DFT results

CoVO$_{4}$ in C2/m was studied in r2SCAN+U, where its bulk modulus equals 185 GPa.